DFT results

Compound & Space group & Case & Theory & Remark & Result \\
\hline
GaSb & F$\bar{4}$3m & Ge substituting for Sb at the Ga core of a 90° Shockley partial, Burgers vector 1/6⟨112⟩, line along ⟨110⟩, glide plane (111), core structure: glide set, with the double-period reconstruction, one defect per 17.3 Å of line & r²SCAN & this method missed its lab check in Si; includes the potential of a charged line, which depends on the cell & binding energy to the dislocation (positive if they attract, Fermi level 0.07 eV above the valence band) -0.18 eV; binding energy to the dislocation (positive if they attract, Fermi level 0.37 eV above the valence band) -0.18 eV \\
w-Al$_{0.67}$Sc$_{0.33}$N:Y with Y at 16.7% of cation sites & - & (0001)-oriented film at 0% biaxial strain, single Al$_{24}$Sc$_{16}$Y$_8$N$_{48}$ special quasirandom structure, lowest unconstrained polarization-switching path found for 48 formula units & r2SCAN+rVV10 & not checked against measurements & switching barrier 45.6 meV per formula unit \\
amorphous-phase Al$_2$O$_3$, θ(F) = 7.2 nm⁻² & - & ligand transfer F* + AlCl2(CH3) → Cl* + AlFCl(CH3), which hands Cl to a top Al atom (originally bonded to 2 O and 2 F), surface unit cell of 1.11 nm² & r2SCAN+rVV10 & one patch of a glass that a learned potential made; the surface is metastable, as it has a lower form & zero-point correction to the activation barrier (from the adsorbed state) 0.00 eV; zero-point correction to the transition-state energy (relative to the separated reactants) 0.04 eV; zero-point correction to the adsorption energy before reaction 0.04 eV; zero-point correction to the reaction energy (from the separated reactants to the separated products) 0.00 eV \\
the reaction Ru(CH2CHCH2)2(cod)* → Ru(CH2CHCH2)(cod)* + CH2CHCH2* on Ru(0001) precovered with 7.5 NH per nm² & - & 1.59 nm² cell, cod: 1,5-cyclooctadiene & rev-vdW-DF2 & this method missed its lab check on clean surfaces' barriers; the layer has a lower arrangement that the search missed & activation barrier from the adsorbed reactant 1.32 eV; energy of the transition state relative to the gas-phase reactant 0.51 eV \\